1. clean (0001) surface of ruthenium, reaction C4H9S* → C4H8 + SH* at a full inhibitor layer of butanethiol (bound by BuSH → C4H9S* + ½ H2; 5.7 per nm²), 1.57 nm² cell: rev-vdW-DF2//r2SCAN+rVV10 (remark: r2SCAN+rVV10 missed its lab check on layers' densities and losses; a lower path may exist) activation energy E_a 1.62 eV
2. isolated neutral Si–S atom pair, lowest electronic state found, classical scattering by the repulsive part of the potential, by centre-of-mass energy: scalar-relativistic MP2 (remark: not checked against measurements) σ_m at 100 eV 2.99 Å², σ_m at 300 eV 1.59 Å², σ_m at 1000 eV 0.724 Å²
3. reaction SiICH2CHCH2* → CH2CHCH2* + SiI* on Si-terminated MnP-type RhSi(011) (axes b < a < c): harmonic transition-state theory on optB88-vdW//rev-vdW-DF2 (remark: the same calculation in rev-vdW-DF2 missed its lab check on barriers) log₁₀ of the forward rate constant k_f (s⁻¹) at 200 °C 5.0, log₁₀ of the forward rate constant k_f (s⁻¹) at 300 °C 6.7, log₁₀ of the forward rate constant k_f (s⁻¹) at 400 °C 7.8, 300 °C reverse rate constant per site at unit coverages, log10(k/s⁻¹) 7.8
4. gaseous TiF(OH)⁻, doublet, anion of: fluoro(hydroxo)titanium: ωB97X-D3(BJ) stockholder (Hirshfeld) charge on Ti -0.29 e, stockholder (Hirshfeld) charge on F -0.38 e, net Hirshfeld charge of the hydroxide ligand -0.33 e, Ti Hirshfeld spin population 1.01, F Hirshfeld spin population 0.00, Hirshfeld fragment spin population ρ_spin of the hydroxo ligand -0.01
5. Ta-doped InGaZnO4 (R3m, 11.1% of In sites substituted, 1.4×10²¹ cm⁻³), crystal with Ga and Zn in separate layers, periodic array of neutral dopants, at the undoped r2SCAN lattice, no spin-orbit coupling: DFT-r2SCAN (remark: not checked against measurements) calculated band gap E_g of the undoped host 1.749 eV
6. Rh(C2H4)2(acac) adsorbed on Rh(211) precovered with 11.2 B per nm², 1.78 nm² cell, acac: acetylacetonate: RPBE//rev-vdW-DF2 (remark: the same calculation in rev-vdW-DF2 missed its lab check on clean surfaces; it binds differently on the clean surface) ΔE_ads relative to the clean surface (positive = weaker adsorption) 0.14 eV
7. MeSO3H adsorbed on Si(100)-(2×1), with one OH and one H on each dimer, and every OH on the same side of the row, coverage 0.85 per nm², intact: r2SCAN+rVV10 (remark: at best metastable, as a reacted form is lower in r2SCAN+rVV10) shortest O-H···O hydrogen bond length, from the adsorbate's H to the acceptor 1.45 Å, maximum change in O–H bond length upon adsorption 0.078 Å, maximum change in S–O bond length upon adsorption -0.063 Å
8. InGaZnO4 with an amorphous structure, In atom (with a share of the trapped electrons; neighbours O at 2.06, 2.15 and 2.16 Å; nearest metal In at 2.87 Å; 3.64 Å from the defect) at an O vacancy holding one H (charge -1; as H on metal; the missing O was bonded to 2 In and 1 Zn; nearest metals In at 2.0 Å, In at 2.1 Å, Zn at 2.4 Å, Ga at 2.8 Å and Ga at 2.9 Å): HSE06 on r2SCAN geometries (remark: such values missed their lab check, which had only other elements; a learned potential made the glass; metals trap two of the electrons, and in HSE06 such forms are almost never as stable as charge +1) quadrupole coupling constant C_Q of ¹¹⁵In -304 MHz, electric field gradient asymmetry parameter 0.20